{"formula": "B4 zinc(II) oxide", "case": "[0001] axis strained uniaxially by -1%", "xc": "PBEsol", "lowest zone-centre optic mode frequency (negative when imaginary) [cm⁻¹]": 94.16, "directionally averaged lattice thermal conductivity κL at 300 K [W m-1 K-1]": 47.33, "κph(300 K) perpendicular to the c axis [W m-1 K-1]": 45.29, "lattice thermal conductivity in the c direction at 300 K [W m-1 K-1]": 51.41, "κl,avg (300 K, no isotope scattering) [W m-1 K-1]": 52.68, "experiment": "unstrained ZnO (P63mc): thermal conductivity 0.6 W/(cm K), thermal conductivity 54 W/(m K) (single crystal, along c, 300 K); unstrained ZnO (wurtzite, P63mc): thermal conductivity 60 W/(m K) (in the basal plane)"}
{"formula": "BaAu2", "sg": "P6/mmm, No. 191", "case": "under biaxial strain of +1% in the (10-10) plane", "xc": "LDA", "DOS within ~0.2 eV of EF [states/eV per atom]": 0.338, "average Fermi velocity [10⁵ m/s]": 6.070}
{"formula": "ZrIr2Zn", "sg": "Fm-3m, No. 225", "xc": "PBEsol", "bulk modulus K [GPa]": 226}
{"formula": "rhombohedral germanium monotelluride", "xc": "PBE", "theoretical lowest direct bandgap [eV]": 0.494}
{"formula": "HfNiGe", "sg": "F-43m, No. 216", "case": "under biaxial strain of -3.6% in the (001) plane, other dimensions fixed", "xc": "PBEsol", "mh* (harmonic average over directions) [m0]": 0.534, "strain energy [meV atom⁻¹]": 54.95, "avg. in-plane stress (+ = tension) [GPa]": -16.44}
{"formula": "K3NaMg4Sb4", "sg": "I4mm", "xc": "PBEsol", "bulk modulus K [GPa]": 25}
{"formula": "β-cristobalite silicon dioxide", "sg": "I-42d, No. 122", "case": "[001] axis strained uniaxially by -2%", "xc": "PBEsol", "mh* (harmonic average over directions) [m0]": 3.116, "strain energy [meV atom⁻¹]": 1.515, "σ_uniaxial (tensile > 0) [GPa]": -1.401}
{"formula": "W2RhAl5", "sg": "P4/mmm", "xc": "r²SCAN", "bulk modulus K [GPa]": 177}